Calculated properties

A substitutional Co impurity at the Fe site (site 1 of 3) in Fe6Pt3PdNi2 (P4/mmm, tetragonal) (8.33% Co) was studied in r²SCAN, where its D(E) averaged from about 0.4 eV below to about 0.4 eV above E_F equals 0.621 states/eV per atom, its spin polarization ratio near the Fermi energy equals -52.44 %, its total spin magnetic moment of the cell equals 40.65 Bohr magnetons and its maximum spin magnetic moment on a single atom equals 3.155 Bohr magnetons. matlockite-type GdOCl(1 0 0) surface (3.9 Å film) was studied in HSE03, where its magnetic moment equals 2.33 Bohr magnetons per atom.